Computed values

According to mTASK, the (10-10) surface of KBaSb (P63/mmc) (10.3 Å film) has an E_vac − E_CBM of 0.8 eV.